Computed values

Li2FeI4 (space group #111) was studied in r2SCAN+rVV10, where its bulk modulus equals 14 GPa.